Calculated properties

crystal; space group; system; method; remark; result; measured
KRbTeSe; P3m1; -; PBEsol; -; lowest optical phonon at the zone centre (negative if imaginary) 37.46 cm⁻¹; -
L21 AlCu₂Ti; -; uniaxial strain ε = +3% along [110]; PBEsol; -; lowest optical phonon at the zone centre (negative if imaginary) 129.7 cm⁻¹; -
monoclinic Cd₃PBrI₂; Pm; in the Cd₃PClI₂ lattice; r2SCAN; -; "lowest optical phonon at the zone centre (negative if imaginary) 22.79 cm⁻¹; mean electronic relative permittivity 4.864; long-wavelength refractive index (mean over directions) 2.205"; -
monoclinic Lu₃LaN₂Se₂F₂; Cm; -; r2SCAN; -; "lowest optical phonon at the zone centre (negative if imaginary) 65.30 cm⁻¹; mean electronic relative permittivity 5.564; long-wavelength refractive index (mean over directions) 2.359"; -
orthorhombic TeO₂ (tellurium dioxide); Pmc2₁; -; rVV10; -; lowest optical phonon at the zone centre (negative if imaginary) -48.15 cm⁻¹; -
hexagonal yttrium oxide; P3̄m1; +5.4% shear deformation between [0001] and [112̄0]; PBEsol; -; "lowest optical phonon at the zone centre (negative if imaginary) 138.0 cm⁻¹; mean electronic relative permittivity 4.505; long-wavelength refractive index (mean over directions) 2.123"; unstrained Y2O3 (Ia-3): electronic permittivity 3.72 (square of refractive index), refractive index 1.9 (infrared)
orthorhombic MgCd₂S₃; Imm2; -; PBEsol; -; "lowest optical phonon at the zone centre (negative if imaginary) 54.27 cm⁻¹; mean lattice thermal conductivity at 300 K 9.361 W/(m K); mean lattice thermal conductivity at 300 K with a single isotope of each element 9.639 W/(m K)"; -
tetragonal CuZnCaGe₂; I4̄m2; -; PBEsol; -; "lowest optical phonon at the zone centre (negative if imaginary) 49.23 cm⁻¹; resistivity from phonons at 300 K (in the basal plane) 10.85 μΩ cm; resistivity from phonons at 300 K (along c) 15.19 μΩ cm; electron-phonon coupling constant λ 0.260; electrons' mean free path at 300 K 16.62 nm"; -
tetragonal Sn₂Ca₂SiP; P4mm; -; PET-MAD-S 1.6 (machine-learned potential); -; lowest optical phonon at the zone centre (negative if imaginary) 50.36 cm⁻¹; -
M'-gadolinium tantalate; -; +3% shear deformation between [010] and [100]; r2SCAN; -; lowest optical phonon at the zone centre (negative if imaginary) 105.9 cm⁻¹; -
tetragonal Cu₄Hg; I4/m; uniaxial strain ε = +1% along [110]; PET-OMat-S (machine-learned potential); -; lowest optical phonon at the zone centre (negative if imaginary) 96.59 cm⁻¹; -
BaCaAg2P2; P-3m1; -; PET-MAD-S 1.6 (machine-learned potential); -; "lowest optical phonon at the zone centre (negative if imaginary) 76.49 cm⁻¹; mean lattice thermal conductivity at 300 K 2.456 W/(m K); lattice thermal conductivity across the c axis at 300 K 2.760 W/(m K); lattice thermal conductivity along the c axis at 300 K 1.849 W/(m K); mean lattice thermal conductivity at 300 K with a single isotope of each element 2.470 W/(m K)"; -
orthorhombic ordered Zn₀.₂₅Cd₀.₂₅Hg₀.₅Se₀.₂₅Te₀.₇₅; Pmm2; -; r2SCAN; -; lowest optical phonon at the zone centre (negative if imaginary) 21.83 cm⁻¹; -
orthorhombic Cs₃FrBr₄; Cmmm; -; r2SCAN; -; "lowest optical phonon at the zone centre (negative if imaginary) 21.66 cm⁻¹; mean electronic relative permittivity 2.465; long-wavelength refractive index (mean over directions) 1.570"; -
orthorhombic Al₂B₄N₃P₃; C222; uniaxial strain ε = +3% along [100]; PBEsol; -; "lowest optical phonon at the zone centre (negative if imaginary) 169.2 cm⁻¹; mean lattice thermal conductivity at 300 K 22.64 W/(m K); mean lattice thermal conductivity at 300 K with a single isotope of each element 22.80 W/(m K)"; -
tetragonal Au₂YSi₂; I4/mmm; -; r2SCAN; -; lowest optical phonon at the zone centre (negative if imaginary) 44.70 cm⁻¹; -
tetragonal Pd₃NbMg₂; P4/mmm; under biaxial strain of -1% in the (100) plane; PBEsol; -; lowest optical phonon at the zone centre (negative if imaginary) 86.45 cm⁻¹; -
In3GaSbAs3; R3m; -; PBEsol; -; lowest optical phonon at the zone centre (negative if imaginary) 33.25 cm⁻¹; -
orthorhombic P₂S₃ (diphosphorus trisulfide); Pmn2₁; -; r2SCAN+D3(BJ); -; lowest optical phonon at the zone centre (negative if imaginary) 59.65 cm⁻¹; -
orthorhombic SnSe (tin selenide); Fmm2; pressure: 2 GPa; rVV10; -; lowest optical phonon at the zone centre (negative if imaginary) 35.95 cm⁻¹; -
tetragonal CrVMoTiC₂; P4mm; -; HSE06; -; lowest optical phonon at the zone centre (negative if imaginary) 165.4 cm⁻¹; -
cubic BiRb₂Cs; Fm3̄m; -; PET-OMat-S (machine-learned potential); -; lowest optical phonon at the zone centre (negative if imaginary) 26.69 cm⁻¹; -
cubic Sr₂AlNbO₆ (strontium aluminum niobate); Fm3̄m; -; PBEsol; doubtful: two programs disagree under PBEsol; lowest optical phonon at the zone centre (negative if imaginary) -47.91 cm⁻¹; -
rhombohedral Ga₃Co₄Mn; R3̄m; under biaxial strain of -3.6% in the (0001) plane, other dimensions fixed; SevenNet-0 (machine-learned potential); -; lowest optical phonon at the zone centre (negative if imaginary) 128.3 cm⁻¹; -